| Formula | Case | Functional | Remark | Result |
|---|---|---|---|---|
| cleavage of hydrogen from surface-bound H2O, with OH and H both staying adsorbed, on θ-CuAl2(001) terminated by aluminum | - | optB88-vdW//rev-vdW-DF2 | not checked against measurements | energy of reaction with all species adsorbed separately -1.11 eV |
| amorphous Al2O3 surface with an OH density of 7.2 nm⁻² | reaction [C2H5O]* + MoO2Cl2 → Cl* + [C2H5O]MoO2Cl at a full inhibitor layer of ethanol (bound by EtOH + OH* → C2H5O* + H2O; 5.4 per nm²), surface cell area 1.11 nm² | HSE06-D3(BJ)//r2SCAN+rVV10 | not checked against measurements; one patch of a glass that a learned potential made; the slab has a lower form | reaction energy to the adsorbed products, relative to the separated reactants -0.90 eV |
| surface reaction CH2CH* + O* ⟶ CH2C* + OH* on the W(110) slab | - | rev-vdW-DF2 | not checked against measurements | energy of reaction with all species adsorbed separately 1.09 eV |
| hydroxylated m-ZrO2(-111) with 4.5 bridging OH/nm² | reaction O-H* + HfI4 → O-HfI3* + HI, surface cell area 1.33 nm² | HSE06-D3(BJ)//r2SCAN+rVV10 | not checked against measurements; other bonds change too | reaction energy to the adsorbed products, relative to the separated reactants -2.87 eV; reaction energy including product desorption, relative to the separated reactants -2.14 eV; reaction energy for desorption of the gaseous product 0.73 eV |
| Hf2Si2O5N2 (amorphous) | reaction Hf-N + HF → Hf-F + H-N of one molecule with one Hf-N bond, for one 2.09 Å bond between the attacked Hf (bound to 3 O, 3 N) and the leaving N (bound to 1 Si, 2 Hf, at 111° and 122° to the bond), selected for a low-energy transition state | r2SCAN+rVV10 | this method missed its lab check on reaction energies; a learned potential made the glass; other bonds change too; the search is unsure in glasses with a metal; the molecule falls apart with no barrier; the attacked bond doesn't fully break | product-state energy with the free molecule plus empty glass as the zero of energy (negative = more stable) -1.85 eV |
| reaction Ti(cyclo[CCHCHCHCH])(Cp)* → Ti(Cp)* + cyclo[CCHCHCHCH]* on Al-terminated Al3Ti(110) | - | RPBE//rev-vdW-DF2 | this method puts whole depositions too far uphill | energy of reaction with all species adsorbed separately 0.13 eV |
| MoSi2(10-11) surface reaction SiClF* → SiF* + Cl* (hexagonal crystal structure, Si-terminated slab) | - | r2SCAN+rVV10//rev-vdW-DF2 | not checked against measurements | energy of reaction with all species adsorbed separately -0.44 eV |
| *CHNH → *HCN + *H on the Ni/Si-terminated NiSi(111) facet | - | optB88-vdW//rev-vdW-DF2 | not checked against measurements | energy of reaction with all species adsorbed separately -0.25 eV |
| the reaction CCHCHCHCH(C)O* + O* → CCHCCHCH(C)O* + OH* on Ru(10-15) | - | RPBE//rev-vdW-DF2 | not checked against measurements | energy of reaction with all species adsorbed separately 0.90 eV |
| Si30B8O72 model of borosilicate glass with four B for every 15 Si | reaction B-O + HF → B-F + H-O of one molecule with one B-O bond, single site chosen for a low-energy product: bond length 1.38 Å, B under attack with 3 O neighbors, departing O with 2 B neighbors and a bond angle of 130° | r2SCAN on r2SCAN+rVV10 geometries | the same calculation in r2SCAN+rVV10 missed its lab check on reaction energies; the glass is a bond-switching model | product-state energy with the free molecule plus empty glass as the zero of energy (negative = more stable) -0.91 eV |
| amorphous SiO2 with 4.1 OH per nm² | reaction O-H* + O-MoCl4* → (O)2MoCl3* + HCl (later ligand exchange; following O-H* + MoCl5 → O-MoCl4* + HCl; the grafted Mo is bonded to one O and one OH of the surface), 1.45 nm² cell | HSE06-D3(BJ)//r2SCAN+rVV10 with a ωB97M-V cluster correction | not checked against measurements; one patch of a glass that a learned potential made | reaction energy to the separated products 0.84 eV; pre-desorption reaction energy (to adsorbed products) 0.62 eV; energy cost of desorbing the gaseous product from the surface 0.23 eV |
| unpassivated TaC(100) surface | etch step Cl2(g) → 2 Cl (each on 1 Ta) (Cl2 breaking its Cl-Cl bond), 1.29 nm² supercell | r2SCAN+rVV10 | not checked against measurements | reaction energy relative to the separated reactants -5.33 eV |
| amorphous HfO2 with 6.7 OH per nm² | reaction O-H* + Hf(MeCp)2Me(OMe) → O-Hf(MeCp)2(OMe)* + CH4 (Hf(MeCp)2Me(OMe) = methoxo(methyl)bis(methylcyclopentadienyl)hafnium) at a full inhibitor layer of acetylacetone (enol) (bound by Hacac + OH* → C5H7O2* + H2O; 3.3 per nm²), less one molecule per cell,, 1.19 nm² cell | HSE06-D3(BJ)//r2SCAN+rVV10 | not checked against measurements; one patch of a glass that a learned potential made; the separated products may be too high | reaction energy including product desorption, relative to the separated reactants -1.05 eV |
| reaction Rh(cyclo[CCH2CH2CHCHCH2CH2CH])(acac)* → Rh(acac)* + cyclo[CCH2CH2CHCHCH2CH2CH]* on Rh(211) | acac: acetylacetonate | RPBE//rev-vdW-DF2 | this method puts whole depositions too far uphill | energy of reaction with all species adsorbed separately -0.62 eV |
| elementary step CH2CNCH2* + * → CH2CNCH* + H* on RuAl(100) with Al termination | - | r2SCAN+rVV10//rev-vdW-DF2 | not checked against measurements | energy of reaction with all species adsorbed separately 1.20 eV |
| the reaction CH3O* → HCHO* + H* on Mo(111) | - | RPBE//rev-vdW-DF2 | not checked against measurements | energy of reaction with all species adsorbed separately -0.02 eV |
| the reaction Mo(NH)F2* → MoNF2* + H* on Mo/N-terminated β-Mo2N(001) | - | r2SCAN+rVV10//rev-vdW-DF2 | this method puts whole depositions too far uphill | energy of reaction with all species adsorbed separately 0.10 eV |
| IrH(CO)3* + H* -> Ir(CO)3* + H2* on Al/Ir-terminated IrAl (110) | - | RPBE//rev-vdW-DF2 | this method puts whole depositions too far uphill | energy of reaction with all species adsorbed separately 0.52 eV |
| the reaction CH3NC* → CH2NC* + H* on Sc/Si-terminated ScSi(010) (axes c < a < b) | - | r2SCAN+rVV10//rev-vdW-DF2 | not checked against measurements | energy of reaction with all species adsorbed separately 0.38 eV |
| otherwise H-covered Ge(001)-2×1 | reaction BH3(g) → BH2* + H* (dissociative adsorption) at the two atoms of one dimer (bare Ge and bare Ge), 2.56 nm² cell | RPBE//r2SCAN+rVV10 | not checked against measurements; other bonds change too | reaction energy from separated reactants to product -1.12 eV |
| dissociation of adsorbed CoH into adsorbed Co and adsorbed H on Al/Co-terminated CoAl(110) | - | RPBE//rev-vdW-DF2 | this method puts whole depositions too far uphill; may include the slab's own magnetism; the program warned about an electronic state | energy of reaction with all species adsorbed separately -0.46 eV |
| bare Cu(111) | reaction RuO4 → RuO3* + O* at a full inhibitor layer of ethanol (bound by EtOH → C2H5O* + ½ H2; 4.7 per nm²), 1.48 nm² cell | rev-vdW-DF2//r2SCAN+rVV10 | not checked against measurements; the inhibitors move aside, over an unknown barrier | reaction energy to the adsorbed products, relative to the separated reactants -2.07 eV |
| dissociation of adsorbed CH3C(O)CHC(CH2)O into adsorbed CH2C(O)CHC(CH2)O and H on Ni(111) | - | RPBE//rev-vdW-DF2 | not checked against measurements | energy of reaction with all species adsorbed separately 0.25 eV |
| reaction ZrCp2* + H* → Zr(Cp)* + CpH* on Si-terminated ZrSi2(021) (axes c < a < b) | - | rev-vdW-DF2 | this method puts whole depositions too far uphill | energy of reaction with all species adsorbed separately -0.17 eV |
| elementary step Al(CH3)2ClI* + * → Al(CH3)2I* + Cl* on Al3Ta(110) with Al termination | - | r2SCAN+rVV10//rev-vdW-DF2 | this method puts whole depositions too far uphill | energy of reaction with all species adsorbed separately -0.30 eV |
| hydroxylated tetragonal SrTiO3(001), SrO-ended, with 3.3 OH that bridge two Sr and 3.3 lattice OH per nm² | etch step HBr(g) → Br (on 2 Sr) + H (on 1 O) (HBr splitting its H-Br bond, starting over Sr and O), 1.21 nm² supercell | rev-vdW-DF2//r2SCAN+rVV10 | not checked against measurements; the surface is metastable, as it has a lower form | reaction energy relative to the separated reactants -2.00 eV; overall reaction energy of the same dissociative step from non-interacting reactants to the most stable final state found (which may not be bonded as written) -2.05 eV |
| O2* → 2 O* on CH2CHCH2-precovered Ir(111) (1.9 CH2CHCH2/nm²) | supercell area of 1.03 nm² | RPBE//rev-vdW-DF2 | not checked against measurements | energy of reaction with all species adsorbed separately -2.01 eV |
| elementary step SiHI3* + * → SiI3* + H* on NiSi2(111) with Si termination | - | rev-vdW-DF2 | not checked against measurements | energy of reaction with all species adsorbed separately -0.98 eV |
| the reaction CH3CHCHC* → CH2CHCHC* + H* on Ru/Si-terminated CsCl-type RuSi(110) | - | optB88-vdW//rev-vdW-DF2 | not checked against measurements | energy of reaction with all species adsorbed separately 0.45 eV |
| H–P bond cleavage in adsorbed PH, leaving H* and P*, on RhAl(110) with mixed Al/Rh termination | - | rev-vdW-DF2 | not checked against measurements | energy of reaction with all species adsorbed separately -0.19 eV |
| otherwise uncovered Si(001)-2×1 surface, one P atom buried just below the reacting site | reaction GeH3* → GeH2* + H* (decomposition of an adsorbed fragment; the group's H moves to a surface Si atom that is three or more bonds from its site, and its Ge atom bonds to a surface Si atom that is two bonds from its site) at the two atoms of one dimer (Si-GeH3 and Si-H), 2.36 nm² supercell | HSE06-D3(BJ)//r2SCAN+rVV10 | not checked against measurements; a bare dimer is flat rather than buckled in some state | ΔE_rxn -0.99 eV; best-site reaction energy to the product, among the sites sampled -1.21 eV |
| the reaction HCl* → Cl* + H* on Si-terminated PtSi(011) (axes b < a < c) | - | optB88-vdW//rev-vdW-DF2 | not checked against measurements | energy of reaction with all species adsorbed separately -1.94 eV |